Task: estimate the MS-PBEl result for PdAu2InSb (P3m1).
Answer: V/N 20.7 Å³/atom

Q: What does hybrid DFT (HSE06) give for lead(IV) sulfide (I4/mcm) (+1.2% uniaxial strain parallel to [100])?
A: The computed E_gap is 0.54 eV.

Task: estimate the MACE-MPA-0 (machine-learned potential) result for Zr4GeSi (I422) ((100) in-plane biaxial strain of -3%).
Answer: energy difference ΔE with respect to the unstrained lattice 25.48 meV atom⁻¹ and average in-plane stress (tensile positive) -7.164 GPa

Task: estimate the SCAN result for Cu3Au-type VPt3.
Answer: density of electronic states g(E) within roughly 0.4 eV on either side of the Fermi level 0.800 states/eV per atom, spin polarisation of the electronic states near the Fermi level 48.82 % and largest local spin magnetic moment μ_spin 1.698 μB
In the lab, VPt3 (phase not stated) shows an ordered moment of 1 μB (for V, 1.7 K, atomically ordered).

Task: estimate the DFT (r2SCAN) result for bismuth tetratitanate (C2/m) (+0.5% uniaxial strain parallel to [010]).
Answer: computed minimum direct band gap 2.905 eV

Task: estimate the hybrid DFT (HSE06) result for SiGe (P4322) (+1.2% uniaxial strain parallel to [001]).
Answer: computed E_gap 1.01 eV
Experimentally, Si0.5Ge0.5 (alloy, amorphous) has an optical gap of 1.45 eV (film, hydrogenated a-Si,Ge:H, about 50 at.% Ge, glow discharge, Tauc plot).

Task: estimate the hybrid DFT (HSE06) result for C54 titanium disilicide (ε_biax = -3.6% in the (001) plane, all other strains zero) (remark: without LO-TO splitting).
Answer: ω_max(Γ) 473 cm-1

Task: estimate the MACE-MPA-0+D3(BJ) (machine-learned potential) result for CaPbGa2O5 (Cm).
Answer: VRH shear modulus G 45.65 GPa, aggregate Young's modulus Y (VRH) 121.3 GPa, highest zone-center phonon frequency of the computed cell 699.7 cm-1, enthalpy of mixing ΔH_mix from the Ima2 end members Ca2Ga2O5 and Pb2Ga2O5 16.36 meV atom⁻¹, Poisson's ratio (Voigt–Reuss–Hill average) 0.328 and isotropic aggregate VP 5.224 km/s

Task: estimate the DFT (LDA) result for Mg2SnGeN4 (I-4).
Answer: computed E_gap 2.17 eV

Task: estimate the DFT (r2SCAN) result for CaHfSiO5 (C2/c).
Answer: E_form -3.47 eV atom⁻¹

Q: What does DFT (LDA) give for NaLiO2 (P63/mmc)?
A: The me* is 0.56 m_e.

Q: What does DFT (r2SCAN) give for BaAu2GaGe (F222)?
A: The a-axis lattice constant is 6.536 Å, the b is 6.540 Å, the c lattice constant is 10.84 Å, the mass per unit volume is 9.656 g/cm^3, the nearest-neighbor distance averaged over all atoms is 2.816 Å and the mean Ga–neighbor distance (4 nearest neighbors) is 2.630 Å.

Q: What does DFT (PBEsol) give for Sn3Ge5 (P-4m2)?
A: The density of electronic states g(E) within roughly 0.2 eV on either side of the Fermi level is 0.065 states/eV per atom.

Q: What does DFT (r2SCAN) give for Na2LiTaS4 (P-42m) (+2% uniaxial strain parallel to [100]) (remark: without LO-TO splitting)?
A: The ω_max(Γ) is 443 cm-1.

Task: estimate the DFT (r2SCAN) result for CaCdSn2P4 (I-4).
Answer: me* 0.14 m_e

Q: What does PBEsol+DMFT give for MoW5Co2 (P-4m2)?
A: The long-time d-shell moment in the paramagnet (maximum over sites) is 0.458 μB, the largest instantaneous d-shell magnetic moment is 1.742 μB and the quasiparticle mass renormalisation is 1.336.

Task: estimate the DFT (PBEsol) result for Ba2ScBiO6 (R-3) (-1% biaxial strain in the (0001) plane).
Answer: energy difference ΔE with respect to the unstrained lattice 2.469 meV atom⁻¹ and average in-plane stress (tensile positive) -2.760 GPa

Task: estimate the SevenNet-0 (machine-learned potential) result for Mo3N2 (R-3m).
Answer: VRH shear modulus G 90.67 GPa, aggregate Young's modulus Y (VRH) 249.8 GPa, c11 458.4 GPa, c12 287.0 GPa, c13 236.2 GPa and c33 637.5 GPa

Task: estimate the mBJ result for ZnGa2STeSe2 (P1).
Answer: computed E_gap 2.37 eV

Q: What does DFT (PBEsol) give for Ba2SrSO6 (Fm-3m) (under an applied pressure of 4.5 GPa)?
A: The minimum optical phonon frequency ω_min at the Γ point (imaginary modes negative) is 120.7 cm-1, the direction-averaged optical dielectric constant is 4.217, the n_avg (long-wavelength limit, mean over directions) is 2.054 and the optical birefringence (extraordinary minus ordinary) is 0.000.

Q: What does WC give for Sr2GeO4 (P21/m) (at 2 GPa)?
A: The V/N is 15.0 Å³/atom.

Task: estimate the HISS result for La6Zn4AlSn (I4/mmm).
Answer: density of electronic states g(E) within roughly 0.4 eV on either side of the Fermi level 0.660 states/eV per atom

Q: What does AM05 give for La2Y2O4TeSe (Amm2)?
A: The direction-averaged optical dielectric constant is 6.701 and the n_avg (long-wavelength limit, mean over directions) is 2.589.

Task: estimate the rVV10 result for H2InF5 (P1).
Answer: V/N 12.1 Å³/atom

Task: estimate the optB86b-vdW result for Mg2Sn2PAs3 (C2).
Answer: V/N 27.3 Å³/atom

Task: estimate the hybrid DFT (HSE06) result for CeIrCoO6 (P312).
Answer: net magnetic moment μ 0.22 μ_B/atom

Task: estimate the DFT (PBEsol) result for Ba4Hf3O10 (I4/mmm) (under an applied pressure of 2 GPa).
Answer: static k value 36.2

Task: estimate the DFT (r2SCAN) result for Sr2Sn (Fm-3m) (remark: without LO-TO splitting).
Answer: ω_max(Γ) 113 cm-1

Q: What does TASK give for SrBiSbSnO6 (R3)?
A: The me* is 1.40 m_e.

Q: What does PET-OMat-S (machine-learned potential) give for Hf3Ru2Ga (P4/mmm)?
A: The highest zone-center phonon frequency of the computed cell is 212.7 cm-1.

Q: What does hybrid DFT (HSE06) give for K2AuH5 (I4mm)?
A: The computed E_gap is 2.51 eV.

Task: estimate the hybrid DFT (HSE06) result for Sc2S3 (Pbcn) (remark: without LO-TO splitting).
Answer: ω_max(Γ) 349 cm-1